Computed values

MnP-type RhGe by optB86b-vdW => density of states within about 0.2 eV of the Fermi level 0.485 states/eV per atom
HfSiC2 (space group Pmm2) by r2SCAN+rVV10 => density of states within about 0.2 eV of the Fermi level 0.342 states/eV per atom